Simulation summary

compound & symmetry & system & theory & result \\
\hline
GaAlSb2 & C222 & neutral Sb vacancy (site 1 of 2), 24-atom cell & r2SCAN & mean outward shift of the defect site's first shell of neighbours -0.189 Å; largest shift of a host atom 0.663 Å \\
hexagonal CoNi$_{3}$ (11-20) & P-6m2 & 6.1 Å film & PBEsol & magnetic moment 0.96 μB/atom \\
MgAu5Al & P4/mmm & neutral Au-on-Mg antisite, 28-atom cell & rev-vdW-DF2 & density of states within about 0.4 eV of the Fermi level 0.307 states/eV per atom \\
tetragonal CaFe$_{2}$SiP (100) & I4mm & 5.8 Å film & WC & magnetic moment 0.52 μB/atom \\
PtNi3 & C2/m & - & SCAN+rVV10 & density of states within about 0.2 eV of the Fermi level 0.492 states/eV per atom; mean Fermi velocity 4.935 10⁵ m/s; spin polarisation near the Fermi level -26.11 %; largest spin moment on one atom 0.963 μB \\
rhombohedral TaNb$_{2}$Co$_{9}$ & R-3m & - & r2SCAN & elastic constant C33 494.4 GPa; elastic constant C44 124.6 GPa; Poisson's ratio (Hill average) 0.276; longitudinal speed of sound in a polycrystal 6.505 km/s; transverse speed of sound in a polycrystal 3.618 km/s; elastic Debye temperature 528.9 K \\
rhombohedral Pt$_{3}$Ni & R-3m & - & r2SCAN & density of states within about 0.2 eV of the Fermi level 0.773 states/eV per atom; mean Fermi velocity 5.163 10⁵ m/s; spin polarisation near the Fermi level 10.10 %; largest spin moment on one atom 1.116 μB \\
4Hb-tantalum(IV) selenide & P6$_{3}$/mmc & Se-site Sn (site 2 of 2), 1 in 24 & HSE03 & density of states within about 0.4 eV of the Fermi level 0.435 states/eV per atom \\